DFT results

## methylated amorphous SiO2 (a model of SiOCH), with 2.8 Si-CH3 and 1.4 OH per nm², reaction O-H* + Ta(NMe2)5 → O-Ta(NMe2)4* + HNMe2 (Ta(NMe2)5 = pentakis(dimethylamido)tantalum) at a full inhibitor layer of bis(dimethylamino)dimethylsilane (bound by SiMe2(NMe2)2 + H* → SiC4H12N* + C2H7N; 0.7 per nm²), 1.45 nm² cell, gas at 10 Pa
transition-state theory on optB88-vdW//r²SCAN+rVV10 results
remark: not checked against measurements; from a constrained structure, not a true saddle; one patch of a glass that a learned potential made; the slab may have a lower form; with estimated vibrations
Arrhenius parameter Ea for the rate constant from the adsorbed state at 250 °C: 0.99 eV
log10 k_fwd (k_fwd in s⁻¹, adsorbed reactant) at 250 °C: 4.3
base-10 logarithm of the reverse rate coefficient in s⁻¹ at 250 °C: 3.2
log10 of the reaction probability per surface collision at 250 °C: -6.4

## a-Si3N4 surface bearing 4.3 NH2 groups and 4.3 NH groups per nm², reaction N-H* + HfCl4 → N-HfCl3* + HCl, 1.16 nm² cell, gas at 10 Pa
transition-state theory on HSE06-D3(BJ)//r²SCAN+rVV10 results
remark: r2SCAN+rVV10 missed its lab check on sticking probabilities; its edge-sharing tetrahedra may be unusually reactive; one patch of a glass that a learned potential made; the slab has a lower form
Arrhenius parameter Ea for the rate constant from the adsorbed state at 250 °C: 0.72 eV
log10 k_fwd (k_fwd in s⁻¹, adsorbed reactant) at 250 °C: 5.1
base-10 logarithm of the reverse rate coefficient in s⁻¹ at 250 °C: 12.4
log10 of the reaction probability per surface collision at 250 °C: 0.0